*CHCHCH → *CHCHC + *H on the Hf/N-terminated HfN(100) facet; optB88-vdW//rev-vdW-DF2 (remark: not checked against measurements; the program warned about an electronic state); reaction energy with each species adsorbed separately 0.69 eV
Ru_i in amorphous Si$_{2}$N$_{2}$O, Fermi level at mid-gap; DD-PBE0 on r²SCAN geometries (remark: not checked against measurements; a learned potential made the glass; no lower charge was tried; the guest binds to a flaw of the glass in some cells); thermodynamically stable charge state 0.00 e